Simulation summary

## scandium iridium boride Sc6Ir2B in P4/mmm
r2SCAN results
density: 6.42 g/cm³
energy above competing phases: 226 meV/atom
cohesive energy: 5.50 eV/atom
states at Fermi level: 0.57 per eV per atom

## Fe-Zn-Al compound Fe2ZnAl3 in I4122, (1 0 2)-oriented surface
r2SCAN results
surface energy: 1.7 J/m2

## CrB2C2 in Pnnm
r2SCAN results
shear modulus: 159.8 GPa
Young's modulus: 379 GPa

## Cu3AlP2 in I-42d
r2SCAN+rVV10 results
magnetic moment: 0.0 μB/atom

## BaB5O4 in Pmn21, (1 0 1)-oriented surface
r2SCAN results
remark: may be polar
surface energy: 1.6 J/m2

## strontium cobalt molybdenum nitride SrCoMoN3 in Pna21
r2SCAN results
largest atomic moment: 1.78 μB
magnetisation: 0.28 T
size of the spin polarisation at Fermi level: 100 %
lead of parallel spins over the best other order: 17 meV per magnetic atom

## strontium chromium silicide SrCr3Si in Pmmn
r2SCAN results
remark: the magnetic order is undecided
magnetic moment: 0.1 μB/atom

## strontium magnesium aluminum nitride Sr2MgAlN3 in P63mc
r2SCAN results
density: 4.06 g/cm³
energy above competing phases: 228 meV/atom
cohesive energy: 4.19 eV/atom

## Li3Mn8O16 in Pm
r2SCAN+U results
largest atomic moment: 3.86 μB
magnetisation: 0.96 T
lead of parallel spins over the best other order: -4 meV per magnetic atom

## ruthenium osmium oxide RuOs2O6 in P42/mnm
r2SCAN, from the Fermi surface results
mean plasma frequency: 2.95 eV

## Fe-Rh-Pd compound Fe2RhPd in I4/mmm, (1 0 0)-oriented surface
r2SCAN results
surface energy: 1.8 J/m2

## Cu3(BO3)2 in C2/m
r2SCAN+U results
formation energy: -1.6 eV/atom

## Ba2SnGeO6 in R-3m
r2SCAN results
formation energy: -2.4 eV/atom

## calcium scandium aluminum antimonide Ca3ScAlSb4 in Pnma
r2SCAN results
calculated least direct gap: 0.49 eV

## molybdenum gallium carbide Mo3GaC2 in R-3m
r2SCAN results
formation energy: 0.0 eV/atom

## strontium molybdenum oxide Sr2MoO5 in P212121
r2SCAN+rVV10 results
magnetic moment: 0.0 μB/atom

## HfTiSbSe6 in P-1
r2SCAN+rVV10 results
density: 5.92 g/cm³
energy above competing phases: 63 meV/atom
cohesive energy: 4.37 eV/atom

## Ta-Nb-Mn-Sn compound TaNbMn4Sn2 in P4/mmm, (1 1 3)-oriented surface
r2SCAN results
surface energy: 1.5 J/m2

## gallium molybdenum oxide GaMoO3 in R-3, transition: Néel
HSE06 fit to orders results
mean-field Néel temperature by the fit to orders in HSE06: 2321 K
Curie-Weiss temperature by the fit to orders in HSE06: -2436 K
magnon bandwidth by the fit to orders in HSE06: 396 meV
magnon speed by the fit to orders in HSE06: 125.5 km/s

## iron technetium oxide Fe3TcO8 in C2, (3 1 1)-oriented surface
r2SCAN results
surface energy: 0.6 J/m2

## Sc3Zr3Si2P4S24Cl in P1
r2SCAN+rVV10 results
bulk modulus: 20 GPa

## SbTe3 in Im-3m, no spin
r2SCAN+rVV10 results
volume: 31 Å³/atom

## tantalum telluride Ta3Te in P21/m
r2SCAN results
formation energy: -0.1 eV/atom

## sodium bismuth tin oxide Na11BiSn4O16 in P2
r2SCAN+rVV10 results
formation energy: -1.8 eV/atom

## magnesium zinc telluride MgZn4Te5 in R3m
HSE06+D3 results
volume: 28 Å³/atom

## sodium titanium oxide Na8TiO6 in I-4, (0 0 1)-oriented surface
r2SCAN results
remark: perhaps lowered by a distortion
surface energy: 0.5 J/m2

## Fe-Ga-Al compound Fe2Ga3Al5 in Fmm2
r2SCAN results
largest atomic moment: 0.91 μB
magnetisation: 0.00 T
size of the spin polarisation at Fermi level: 0.00 %
lead of parallel spins over the best other order: -6 meV per magnetic atom

## ScAgPb in P63/mmc
r2SCAN results
density: 9.04 g/cm³
cohesive energy: 3.51 eV/atom
states at Fermi level: 0.483 per eV per atom

## Cu5Si2S in Cmcm
r2SCAN results
formation energy: -0.1 eV/atom

## titanium vanadium nitride Ti3V2N5 in P63/mmc, (10-12)-oriented surface
PBEsol results
surface energy: 2.0 J/m2

## B2 MgAu, (2 1 1)-oriented surface
r2SCAN results
surface energy: 1.0 J/m2

## calcium lanthanum telluride CaLa2Te4 in I-42d, (1 1 2)-oriented surface
r2SCAN results
surface energy: 0.5 J/m2